When a free-standing 2D crystal of AlAs (aluminum arsenide) is calculated with rSCAN, the VBM depth below vacuum is 5.46 eV.
We ran DFT-PBE on a free-standing 2D crystal of GeBiSbSe4 and found that its VBM depth below vacuum is 5.55 eV.
When a free-standing 2D crystal of TlGaTe2 (thallium gallium telluride) (uniaxially strained in-plane by +0.75%, normal to a shortest lattice vector) is calculated with revPBE (remark: doubtful), the VBM depth below vacuum is 4.59 eV.
We ran DFT-r2SCAN on a free-standing 2D crystal of MgI2 (magnesium iodide) and found that its VBM depth below vacuum is 6.80 eV.
When a free-standing 2D crystal of BAs (boron arsenide) is calculated with PBEsol0, the VBM depth below vacuum is 5.60 eV.
We ran DFT (LDA) on a free-standing 2D crystal of ZrSSe (remark: doubtful) and found that its VBM depth below vacuum is 5.76 eV.
When a free-standing 2D crystal of GeBiSbTe4 (uniaxially strained in-plane by -2%, normal to a shortest lattice vector) is calculated with DFT-PBE (remark: doubtful), the VBM depth below vacuum is 5.14 eV.
We ran PBEsol+D3+SOC on a free-standing 2D crystal of InSbTe3 (in-plane εxx = εyy = +0.75%) (remark: doubtful) and found that its VBM depth below vacuum is 4.81 eV.
We ran PBE0@PBE on a sheet of PbI2 and found that its VBM depth below vacuum is 7.14 eV.
When a sheet of SnSe is calculated with rev-vdW-DF2, the VBM depth below vacuum is 4.27 eV.
When a free-standing 2D crystal of GeSb2S4 (uniaxially strained in-plane by +2.4%, normal to a shortest lattice vector) is calculated with r2SCAN+rVV10 (remark: doubtful), the VBM depth below vacuum is 5.19 eV.
When a free-standing 2D crystal of BaBi2Te4 (barium bismuth telluride) is calculated with PBEsol+SOC, the VBM depth below vacuum is 5.51 eV.
When a free-standing 2D crystal of BiSb3Se2Te4 (uniaxially strained in-plane by -0.8%, normal to a shortest lattice vector) is calculated with r2SCAN+rVV10, the VBM depth below vacuum is 5.11 eV.
We ran RPBE on a free-standing 2D crystal of In2SbF (remark: doubtful) and found that its VBM depth below vacuum is 4.13 eV.
When a free-standing 2D crystal of WSeTe (in-plane εxx = εyy = +2.4%) is calculated with r2SCAN+rVV10, the VBM depth below vacuum is 5.08 eV.
We ran SCAN on a sheet of SnSSe (+2% biaxial strain in its plane) (remark: doubtful) and found that its VBM depth below vacuum is 6.92 eV.